First-principles data

Formula & Space group & lab value & Method & Formation energy [eV per atom] \\
\hline
Chevrel phase Mo6HoS8 & - & - & DFT-r2SCAN & -1.06 \\
rhombohedral W2ZnLa2Ba2O12 & #148 & - & DFT-r2SCAN & -2.98 \\
tetragonal ferrous sulfide & #136 & FeS (phase not stated): formation enthalpy = -95.06 kJ/mol (298 K) & DFT-r2SCAN & -0.51 \\
orthorhombic manganese selenate & #62 & - & r²SCAN+U+rVV10 & -1.28 \\
hexagonal Al2CaP2 & #194 & - & DFT-HSE06 & -0.86 \\
monoclinic PtPb2I6 & #14 & - & r²SCAN+rVV10 & -0.51 \\
Li3CuO2 & P42/mcm & - & DFT-r2SCAN & -1.61 \\
tetragonal Ir5VP & #123 & - & DFT-r2SCAN & -0.48 \\